Task: estimate the DFT-PBEsol result for La₄Al₃FeO₁₂ in Im3̄m ((001) biaxial strain, ε = +1.2%).
Answer: net magnetic moment μ 0.2 μB per atom

Task: estimate the rev-vdW-DF2 result for Ag₆SnSb in Pmm2.
Answer: DOS within ~0.2 eV of EF 0.247 states/eV per atom

Task: estimate the WC result for Sr2HfNbO6 in P4/mmm (+2.25% uniaxial strain along [001]).
Answer: DOS within ~0.2 eV of EF 0.273 states/eV per atom

Task: estimate the MACE-MPA-0 (machine-learned potential) result for La₂RuAlO₆ in P4/mmm.
Answer: isotropic shear modulus μ (Hill approximation) 66.18 GPa, VRH-averaged elastic modulus E 179.4 GPa, C11 329.1 GPa, C12 162.0 GPa, C13 138.2 GPa and C33 331.9 GPa

Q: What does PBE+D3(BJ) give for ordered W₀.₅Mo₀.₅Te₂ in Cm (under 1 GPa) (remark: without LO-TO splitting)?
A: The highest-frequency Γ mode without LO–TO splitting is 279 cm^-1.

Task: estimate the EAM (force field) result for PtCu₄Al₂ in R3m (-0.8% [0001] uniaxial strain).
Answer: average volume per atom 13 A^3/atom

Task: estimate the MACE-MPA-0 (machine-learned potential) result for HfFe2C in Fm-3m.
Answer: formation enthalpy 0.8 eV per atom

Q: What does rVV10 give for B₂NP in Amm2 (under 3 GPa) (remark: doubtful)?
A: The hole effective mass mh* harmonically averaged over directions is 0.487 mₑ.